Simulation summary

compound  system  method  remark  vertical level above valence band of bixbyite In2O3 (charge 0 to +1) [eV]  relaxation energy after the vertical transition (charge 0 to +1) [eV]  mass-weighted displacement ΔQ between the charge states (+1/0) [amu^½ Å]
an O vacancy near the interface of amorphous Al2O3 on bixbyite In2O3(001)  3.1 Å into the amorphous Al2O3 from interface 2, at a site bonded to 3 Al  DFT-HSE06  one site in one model; one charge is only metastable; this method missed its lab check; includes rebonding  1.30  2.03  6.8